Calculated properties

Within BEEF-vdW, Ta3W3Li4 (Amm2, No. 38) (remark: doubtful: the cell and its end members may not have kept one structure) is found to have a mixing energy relative to Ta3Li2 and W3Li2 in the I4/mmm structure of 39.19 meV atom⁻¹.